First-principles data

DFT-r2SCAN run on SrPdBi2 (P4/nmm), (101) surface, slab: large finished: r²SCAN adsorption energy of H = 0.09 eV, DFT-r2SCAN CO adsorption energy = -0.83 eV, atomic hydrogen adsorption energy minus CO adsorption energy from the r²SCAN meta-GGA = 0.92 eV